First-principles data

At the HSE06 on r²SCAN geometries level, an O atom (bonded to 2 Ga and 1 Zn; 3.11 Å from the defect) at an O vacancy (charge 0; the missing O was bonded to 1 In and 2 Ga; nearest metals Ga at 1.5 Å, Ga at 1.6 Å, In at 2.3 Å, Zn at 3.1 Å and Ga at 3.4 Å) in amorphous oxide with a metal composition of In:Ga:Zn = 1:1:2 (remark: such values missed their lab check; a learned potential made the glass) shows a C_Q(¹⁷O) of 3.95 MHz.
At the LAK on r²SCAN geometries level, an O atom (bonded to 2 In and 2 Zn; 2.68 Å from the defect) at an O vacancy holding one H (charge -1; as H on metal; the missing O was bonded to 1 In, 1 Ga and 1 Zn; nearest metals In at 1.5 Å, Ga at 1.7 Å, Zn at 1.9 Å, Zn at 3.4 Å and Zn at 3.4 Å) in amorphous InGaZnO4 of low density (5.24 g/cm³) (remark: such values missed their lab check; a learned potential made the glass; metals trap two of the electrons, and in HSE06 such forms are almost never as stable as charge +1) shows a C_Q(¹⁷O) of 1.73 MHz.
According to DFT (r2SCAN), an O atom (bonded to 3 In and 1 Zn; 3.87 Å from the defect) at interstitial H (charge -1; as a hydroxyl; nearest metals Zn at 2.4 Å, Zn at 2.5 Å, In at 2.5 Å, In at 2.6 Å and In at 2.7 Å) in non-crystalline In-Zn oxide of metal composition In:Zn = 1:1 (remark: such values missed their lab check; a learned potential made the glass; it may ionize in a larger cell; metals trap two of the electrons, and in HSE06 such forms are almost never as stable as charge +1; includes a lasting rearrangement of the glass) has a C_Q(¹⁷O) of 3.01 MHz and an EFG asymmetry parameter η of 0.42.
According to DFT (r2SCAN), an O atom (bonded to 2 Ga and 2 Zn at 1.85 to 2.28 Å) in amorphous oxide with a metal composition of In:Ga:Zn = 1:3:6 (defect-free, quenched sample 1) (remark: such values missed their lab check; a learned potential made the glass) has a C_Q(¹⁷O) of 4.01 MHz and an EFG asymmetry parameter η of 0.66.
At the HSE06 on r²SCAN geometries level, an O atom (bonded to 3 In; 3.41 Å from the defect) at an O vacancy holding one H (charge +1; as H on metal; the missing O was bonded to 3 In; nearest metals In at 1.9 Å, In at 2.3 Å, In at 2.4 Å, In at 3.4 Å and In at 4.0 Å) in amorphous In2O3 (remark: such values missed their lab check; a learned potential made the glass) shows a C_Q(¹⁷O) of 5.21 MHz.
At the r²SCAN with semicore states level, an O atom (bonded to 3 Ga at 1.85 to 2.07 Å) in non-crystalline Ga-Zn oxide of metal composition Ga:Zn = 2:1 (defect-free, quenched sample 2) (remark: such values missed their lab check; a learned potential made the glass) shows a C_Q(¹⁷O) of 3.91 MHz.
According to HSE06 on r²SCAN geometries, an O atom (bonded to 3 Ga; 3.08 Å from the defect) at interstitial H (charge +1; as a hydroxyl; nearest metals Ga at 2.4 Å, Ga at 2.4 Å, Ga at 2.7 Å, Ga at 2.7 Å and Ga at 2.7 Å) in amorphous form of Ga2O3 (remark: such values missed their lab check; a learned potential made the glass) has a C_Q(¹⁷O) of 6.29 MHz.
According to DFT (r2SCAN), an O atom (bonded to 2 In and 2 Zn; 3.56 Å from the defect) at an O vacancy holding one H (charge +1; as H on metal; the missing O was bonded to 2 In and 2 Zn; nearest metals Zn at 2.0 Å, In at 2.3 Å, Zn at 2.4 Å, In at 2.5 Å and Zn at 2.9 Å) in amorphous oxide with a metal composition of In:Ga:Zn = 5:1:6 (remark: such values missed their lab check; a learned potential made the glass) has a C_Q(¹⁷O) of 3.68 MHz and an EFG asymmetry parameter η of 0.63.
At the r²SCAN with semicore states level, an O atom (bonded to 4 In at 2.21 to 2.30 Å) in amorphous In-Ga-Zn oxide (In:Ga:Zn = 10:1:1) (defect-free, quenched sample 4) (remark: such values missed their lab check; a learned potential made the glass; the sign means little, as η is near 1) shows a C_Q(¹⁷O) of 1.41 MHz.
At the HSE06 on r²SCAN geometries level, an O atom (bonded to 3 In; 3.18 Å from the defect) at interstitial H (charge -1; as H on metal; nearest metals Ga at 1.9 Å, In at 2.0 Å, Zn at 2.5 Å, In at 3.0 Å and In at 3.1 Å) in amorphous oxide with a metal composition of In:Ga:Zn = 2:1:1 (remark: such values missed their lab check; a learned potential made the glass; usually not the lowest form at this charge) shows a C_Q(¹⁷O) of 4.52 MHz.
At the HSE06 on r²SCAN geometries level, an O atom (bonded to 2 Ga and 1 Zn; to 3 Ga and 1 Zn without the defect; 3.34 Å from the defect) at interstitial H (charge -1; as a hydroxyl; nearest metals Ga at 2.3 Å, Zn at 2.6 Å, Ga at 2.7 Å, Zn at 2.9 Å and Zn at 3.3 Å) in amorphous oxide with a metal composition of In:Ga:Zn = 1:3:2 (remark: such values missed their lab check; a learned potential made the glass; metals trap two of the electrons, and in HSE06 such forms are almost never as stable as charge +1) shows a C_Q(¹⁷O) of 2.73 MHz.
According to LAK on r²SCAN geometries, an O atom (bonded to 2 In and 2 Zn; 2.28 Å from the defect) at an O vacancy (charge +2; the missing O was bonded to 1 In, 1 Ga and 2 Zn; nearest metals Zn at 2.0 Å, Zn at 2.3 Å, In at 2.6 Å, Ga at 2.9 Å and Ga at 3.2 Å) in amorphous In-Ga-Zn oxide (In:Ga:Zn = 5:1:3) (remark: such values missed their lab check; a learned potential made the glass; includes a lasting rearrangement of the glass) has a C_Q(¹⁷O) of -1.44 MHz.
According to HSE06 on r²SCAN geometries, an O atom (bonded to 2 In, 1 Ga and 1 Zn at 1.89 to 2.37 Å) in amorphous oxide with a metal composition of In:Ga:Zn = 4:1:1 (defect-free, quenched sample 2) (remark: such values missed their lab check; a learned potential made the glass) has a C_Q(¹⁷O) of 1.05 MHz.
According to LAK on r²SCAN geometries, an O atom (bonded to 1 Ga and 2 Zn; to 1 Ga and 3 Zn without the defect; 3.26 Å from the defect) at an O vacancy (charge +2; the missing O was bonded to 1 In, 1 Ga and 2 Zn; nearest metals Zn at 2.3 Å, Zn at 2.3 Å, Ga at 2.9 Å, Ga at 3.2 Å and In at 3.7 Å) in amorphous In-Ga-Zn oxide (In:Ga:Zn = 4:2:3) (remark: such values missed their lab check; a learned potential made the glass; includes a lasting rearrangement of the glass) has a C_Q(¹⁷O) of 4.73 MHz.
According to HSE06 on r²SCAN geometries, an O atom (neighbours Ga at 1.86 Å (which has 5 O), In at 2.24 Å (5 O), In at 2.26 Å (5 O), In at 2.36 Å (6 O); 2.53 Å from the defect) at an O vacancy holding one H (charge +1; as H on metal; the missing O was bonded to 1 In and 2 Ga; nearest metals Ga at 1.9 Å, In at 2.0 Å, Ga at 2.9 Å, In at 3.1 Å and Zn at 3.3 Å) in amorphous oxide with a metal composition of In:Ga:Zn = 1:2:1 (remark: such values missed their lab check; a learned potential made the glass; includes a lasting rearrangement of the glass) has a C_Q(¹⁷O) of 1.97 MHz and an EFG asymmetry parameter η of 0.60.
At the HSE06 on r²SCAN geometries level, an O atom (bonded to 2 In and 1 Ga; 3.80 Å from the defect) at an O vacancy (charge +2; the missing O was bonded to 1 In, 1 Ga and 2 Zn; nearest metals Zn at 2.1 Å, Zn at 2.2 Å, In at 2.4 Å, Ga at 2.5 Å and In at 3.0 Å) in amorphous oxide with a metal composition of In:Ga:Zn = 2:1:3 (remark: such values missed their lab check; a learned potential made the glass) shows a C_Q(¹⁷O) of 5.31 MHz.